Simulation summary

Compound & Case & Method & Remark & log10 of the site-normalized net reaction rate in s⁻¹ at 150 °C, with competing channels neglected & log10 of the site-normalized net reaction rate in s⁻¹ at 250 °C, with competing channels neglected & log10 of the site-normalized net reaction rate in s⁻¹ at 350 °C, with competing channels neglected \\
\hline
methylated amorphous SiO2 (a model of SiOCH), with 2.8 Si-CH3 and 1.4 OH per nm² & reaction O-H* + Ru(EtCp)2 → O-Ru(EtCp)* + EtCpH (Ru(EtCp)2 = bis(ethylcyclopentadienyl)ruthenium) at a full inhibitor layer of (diethylamino)trimethylsilane (bound by SiMe3(NEt2) + H* → SiC3H9* + C4H11N; 0.7 per nm²), 1.45 nm² cell, gas at 10 Pa & transition-state theory on HSE06-D3(BJ)//r²SCAN+rVV10 & not checked against measurements; one patch of a glass that a learned potential made; the slab may have a lower form; with estimated vibrations & -23.8 & -19.2 & -16.2 \\